DFT results

Compound	Space group	Theory	Remark	Energy of mixing ΔE_mix (reference states: Ta₂SnO₆ and Nb₂SnO₆, both in space group C2/c) [meV atom⁻¹]
TaNb₃Sn₂O₁₂	P1, triclinic	AM05	doubtful: it includes the strain energy of another functional's geometry	0.122